{"formula": "LiZrRhPb", "sg": "F4̄3m", "xc": "MS2", "remark": "doubtful", "directional harmonic mean hole mass ⟨1/mh*⟩⁻¹ [m_0]": 0.904}
{"formula": "NaKInGaF6", "sg": "F-43m", "xc": "optB88-vdW", "remark": "doubtful", "directional harmonic mean hole mass ⟨1/mh*⟩⁻¹ [m_0]": 1.664}
{"formula": "MgSiF₆", "sg": "R3̄", "xc": "DFT-HSE06", "remark": "doubtful", "directional harmonic mean hole mass ⟨1/mh*⟩⁻¹ [m_0]": 4.217}
{"formula": "Zn₃CdP₈", "sg": "P1", "xc": "DFT (LDA)", "directional harmonic mean hole mass ⟨1/mh*⟩⁻¹ [m_0]": 0.420}
{"formula": "GaNbO₄", "sg": "F4̄3m", "xc": "DFT-PBEsol", "remark": "doubtful", "directional harmonic mean hole mass ⟨1/mh*⟩⁻¹ [m_0]": 3.712}
{"formula": "AuBSe₂", "sg": "I4̄2d", "xc": "DFT-PBEsol", "remark": "doubtful", "directional harmonic mean hole mass ⟨1/mh*⟩⁻¹ [m_0]": 0.210}
{"formula": "InGaAl₃P₅", "sg": "R3m", "xc": "r2SCAN+rVV10", "directional harmonic mean hole mass ⟨1/mh*⟩⁻¹ [m_0]": 0.359}
{"formula": "LaYSe4", "sg": "C2/m", "xc": "DFT-r2SCAN", "remark": "doubtful", "directional harmonic mean hole mass ⟨1/mh*⟩⁻¹ [m_0]": 0.819}
{"formula": "Ge₄I₃Br₅", "sg": "Cm", "xc": "GLLB-SC", "remark": "doubtful", "directional harmonic mean hole mass ⟨1/mh*⟩⁻¹ [m_0]": 1.555}
{"formula": "Cs₃AsO₄", "sg": "P6₃", "xc": "DFT-HSE06", "remark": "doubtful", "directional harmonic mean hole mass ⟨1/mh*⟩⁻¹ [m_0]": 5.524}
{"formula": "Li₂SrTiO₄", "sg": "I4̄2m", "xc": "r2SCAN+SOC", "directional harmonic mean hole mass ⟨1/mh*⟩⁻¹ [m_0]": 2.769}
{"formula": "SnCO₂Cl", "sg": "C2/m", "xc": "DFT (LDA)", "directional harmonic mean hole mass ⟨1/mh*⟩⁻¹ [m_0]": 1.122}
{"formula": "Li2GeSe3", "sg": "Imm2", "xc": "mBJ", "directional harmonic mean hole mass ⟨1/mh*⟩⁻¹ [m_0]": 1.082}
{"formula": "InGa₅P₆", "sg": "R3", "xc": "DFT-r2SCAN", "directional harmonic mean hole mass ⟨1/mh*⟩⁻¹ [m_0]": 0.274}
{"formula": "Bi2S2Se", "sg": "R-3m", "xc": "LDA (VWN)", "directional harmonic mean hole mass ⟨1/mh*⟩⁻¹ [m_0]": 0.721}
{"formula": "BeZnS₂", "sg": "I4̄2d", "xc": "DFT-PBEsol", "directional harmonic mean hole mass ⟨1/mh*⟩⁻¹ [m_0]": 0.589, "shear modulus (VRH average) [GPa]": 47.93, "Young's modulus E in the Hill approximation [GPa]": 121.7, "elastic modulus C11 [GPa]": 133.0, "elastic modulus C12 [GPa]": 67.66}
{"formula": "CsLiCd₃O₄", "sg": "Cm", "xc": "DFT (LDA)", "directional harmonic mean hole mass ⟨1/mh*⟩⁻¹ [m_0]": 0.872}
{"formula": "Ba₃TiSe₅", "sg": "I4/mcm", "xc": "EV93", "directional harmonic mean hole mass ⟨1/mh*⟩⁻¹ [m_0]": 0.588}
{"formula": "NaAgN₂O₆", "sg": "R3̄", "xc": "DFT-PBEsol", "remark": "doubtful", "directional harmonic mean hole mass ⟨1/mh*⟩⁻¹ [m_0]": 4.745}
{"formula": "Fr₂MnI₆", "sg": "Fm3̄m", "xc": "DFT-HSE06", "remark": "doubtful", "directional harmonic mean hole mass ⟨1/mh*⟩⁻¹ [m_0]": 1.026}
{"formula": "CaSrMgMoO₆", "sg": "F4̄3m", "xc": "DFT-HSE06", "remark": "doubtful", "directional harmonic mean hole mass ⟨1/mh*⟩⁻¹ [m_0]": 1.285}
{"formula": "PbSn₄Te₅", "sg": "R3̄m", "xc": "DFT-r2SCAN", "remark": "doubtful", "directional harmonic mean hole mass ⟨1/mh*⟩⁻¹ [m_0]": 0.045}
{"formula": "CaCdVO₄", "sg": "Cm", "xc": "DFT-r2SCAN", "remark": "doubtful", "directional harmonic mean hole mass ⟨1/mh*⟩⁻¹ [m_0]": 2.679}
{"formula": "Mg2Sc3AlO8", "sg": "R-3m", "xc": "DFT-r2SCAN", "remark": "doubtful", "directional harmonic mean hole mass ⟨1/mh*⟩⁻¹ [m_0]": 1.204}
{"formula": "Hf₄SSe₇", "sg": "P3m1", "xc": "optB86b-vdW", "directional harmonic mean hole mass ⟨1/mh*⟩⁻¹ [m_0]": 0.261}
{"formula": "KAsS2", "sg": "P-3m1", "xc": "AM05", "directional harmonic mean hole mass ⟨1/mh*⟩⁻¹ [m_0]": 0.910, "median photon energy hν for optical transitions [eV]": 3.460}
{"formula": "K₂BaSrI₆", "sg": "R3", "xc": "LAK", "directional harmonic mean hole mass ⟨1/mh*⟩⁻¹ [m_0]": 1.111}
{"formula": "SnGe₂SiO₈", "sg": "Immm", "xc": "DFT-r2SCAN", "directional harmonic mean hole mass ⟨1/mh*⟩⁻¹ [m_0]": 1.358}
{"formula": "ScAl₂Ga₂N₅", "sg": "R3m", "xc": "DFT (LDA)", "directional harmonic mean hole mass ⟨1/mh*⟩⁻¹ [m_0]": 0.744}
{"formula": "CdGa2GeAs4", "sg": "I-42m", "xc": "TASK", "directional harmonic mean hole mass ⟨1/mh*⟩⁻¹ [m_0]": 0.162}
{"formula": "AgCaSbO₄", "sg": "I4̄", "xc": "DFT-r2SCAN", "directional harmonic mean hole mass ⟨1/mh*⟩⁻¹ [m_0]": 5.532}
{"formula": "SrCa₂Te₃", "sg": "P3̄m1", "xc": "DFT-r2SCAN", "directional harmonic mean hole mass ⟨1/mh*⟩⁻¹ [m_0]": 0.360, "shear modulus (VRH average) [GPa]": 24.83, "Young's modulus E in the Hill approximation [GPa]": 61.28, "elastic modulus C11 [GPa]": 69.42, "elastic modulus C12 [GPa]": 19.98}